First-principles data

Calculations on tetragonal CuAlSeS (space group P4̄) with GGA-PBEsol yield a cell volume per atom of 20 Å³/atom. Calculations on tetragonal RhNi₄ (space group I4/m) with SevenNet-0 (machine-learned potential) yield a cell volume per atom of 12 Å³/atom.